With r2SCAN, we obtain for a neutral Ti vacancy (V_Ti) in Ti₂Ni₄Pd₅Zn intermetallic (space group P4/mmm) a change in net magnetic moment per vacancy of 2.68 μB.
With r2SCAN, we obtain for the ruthenium silicide RuSi (space group Pnma) a D_calc of 7.99 g/cc, a decomposition energy ΔEd (compound minus competing phases) of 83 meV per atom, a cohesive energy per atom of 6.06 eV atom⁻¹ and a density of states at the Fermi energy of 0.64 per eV per atom. Experiment gives RuSi (cubic, T^4, P213) a density of 8.3 g/cm³.
With a learned potential, on slabs that it relaxed and DFT didn't, we obtain for BaLa₂Ga₅ intermetallic (space group R3̄m) an area-weighted surface energy of the Wulff shape (MLIP-relaxed slabs, no DFT relaxation) of 0.63 J/m², a percentage area of the dominant form in the equilibrium habit, from slabs optimised with a machine-learned interatomic potential and not DFT of 62 %, a flatness of the Wulff polyhedron based on surface slabs relaxed only with a machine-learned force field of 3.23, an elongation of the equilibrium crystal shape from slabs relaxed with a machine-learned potential rather than DFT of 1 and a sphericity Ψ of the Wulff construction from slabs optimized with a machine-learned interatomic potential and not with DFT of 0.73.
Calculations on Ag₄Zn₂Br₃Cl₅ (space group P4̄3m) with HSE06 yield a theoretical VBM–CBM gap of 3.05 eV.
With r2SCAN+rVV10, we obtain for K₃SbO (space group P3m1) a volume per atom of 31.5 A^3/atom.
With r2SCAN, we obtain for LuCo2Si2 (space group I4/mmm) (elements: metals) a minimum anti-site pair energy of 2.88 eV.
With r2SCAN+U, we obtain for the rubidium lead bismuth fluoride RbPbBiF₆ (space group Cm) a D_calc of 6.47 g/cc and a decomposition energy ΔEd (compound minus competing phases) of 24 meV per atom.
With HSE06+D3, we obtain for Sm2Mg2NiCuBi4 (space group Pmm2) an E_form of -0.61 eV atom⁻¹.
Calculations on Ni₃In₂Bi intermetallic (space group P6/mmm) with r2SCAN yield a net spin moment of 0.00 μ_B/atom.
With r2SCAN+rVV10, we obtain for the cesium tin telluride Cs₂SnTe₃ (space group Cmce) a net spin moment of 0.00 μ_B/atom.
With r2SCAN, we obtain for Hf2GeSi3 (space group I-4m2) an E_form of -0.54 eV atom⁻¹.
Calculations on In₃₂Sb₂Te₁₅S₃₁ (space group P1) with HSEsol yield a theoretical Eg^SOC of 1.73 eV, a D_calc of 4.55 g/cc and a decomposition energy ΔEd (compound minus competing phases) of 42 meV per atom.
With r2SCAN+rVV10, we obtain for Ca₇AgCu₆O₁₂Cl₄ (space group Amm2) a net spin moment of 0.02 μ_B/atom.
Calculations on the tantalum nickel germanide TaNi₁₂Ge₃ (space group P4/mmm) with PBEsol yield a D_calc of 10.23 g/cc, a decomposition energy ΔEd (compound minus competing phases) of 1 meV per atom and a density of states at the Fermi energy of 0.27 per eV per atom.
Calculations on Cu in an interstitial position (Cuᵢ) in ordered In₂Se₂.₅S₀.₅ (space group I4̄m2) with r2SCAN+rVV10 (remark: may include the filling of a band) yield a binding energy (BE) of one additional Cu atom of 0.01 eV.
Calculations on the (100) surface of manganese gallium oxide MnGa₂O₄ (space group Fd3̄m) with r2SCAN+U yield a surface energy σ of 1.31 J/m².
Calculations on Sr₂Sc₇Hf₂In₃C₃O₂ (space group P4mm) with PBEsol yield an E_form of -1.14 eV atom⁻¹.
Calculations on Na12V4O15(O2) (space group Pm) with HSE06 yield a theoretical VBM–CBM gap of 4.86 eV.
Calculations on DyO(NO3) (space group Aem2) with rev-vdW-DF2 yield an E_form of -1.81 eV atom⁻¹.
With r2SCAN+rVV10, we obtain for ordered IrTe₁.₅Se₁.₅ (space group R3̄) a net spin moment of 0.00 μ_B/atom.
Calculations on Ta₉W₆TlIn₂ intermetallic (space group Pmmn) with r2SCAN yield a volume per atom of 18.8 A^3/atom.
With r2SCAN+U ΔSCF, scaled to measurement, we obtain for Sr-åkermanite (Sr₂MgSi₂O₇) an estimated position of the lowest-energy 4f–5d absorption of trivalent cerium of 3.74 eV.
With r2SCAN+rVV10, we obtain for the (0001) surface of Cd₃Si₂Se₆ (space group P3̄1c) a surface energy σ of 0.44 J/m².
With r2SCAN, we obtain for ordered Cd₀.₂Zn₀.₈Se (space group I4̄) a D_calc of 5.36 g/cc, a decomposition energy ΔEd (compound minus competing phases) of 5 meV per atom and a cohesive energy per atom of 2.79 eV atom⁻¹.
With the study of adsorption in HSE06 (starting from r2SCAN+rVV10's structures), we obtain for the (100) surface of HfPtSn (space group F-43m) (slab: large) an E_ads of CO (HSE06) of -1.52 eV.
With HSE06, we obtain for NdInSbN (space group P6₃mc) (remark: 4f levels left out) a theoretical VBM–CBM gap of 1.10 eV.
With r2SCAN, we obtain for the (001) surface of NbNi2Cu (space group I4/mmm) (no spin) a surface energy σ of 2.56 J/m².
Calculations on Li2SrBr4 (space group C2/m) with r2SCAN yield a net spin moment of 0.00 μ_B/atom.
With r2SCAN+rVV10, we obtain for SiBrCl (space group Cmcm) a volume per atom of 32.9 A^3/atom.
With r2SCAN, we obtain for CaSb₂O₄ (space group Pbcm) an E_form of -2.02 eV atom⁻¹.
With HSE06, we obtain for cubic perovskite ThTaN₃ a theoretical Eg (direct) of 0.90 eV and a theoretical Eg^SOC of 0.60 eV.
Calculations on SrZnHf2O6 (space group P-1) with r2SCAN yield an E_form of -3.20 eV atom⁻¹.